crystal & space group & system & theory & remark & substitutional energy [eV] \\
\hline
Li$_6$S$_2$Se & #12 & point defect $\mathrm{As_{S}}$, 1-in-8 replacement & HSE & doubtful: it includes the strain energy of another functional's geometry & 3.6 \\
TeO$_3$ & #167 & point defect $\mathrm{Ru_{Te}}$, 1-in-8 replacement & HSE & doubtful: it includes the strain energy of another functional's geometry & 2.1 \\
Nb2V2C3 & R3m & Ta substituting for Nb (6-fold site), 1 in 8 & HSE & - & -0.1 \\
Rh$_2$MnTi$_3$ & #123 & point defect $\mathrm{W_{Ti}}$ (14-fold site), 1-in-12 replacement & r2SCAN+SOC & - & 1.7 \\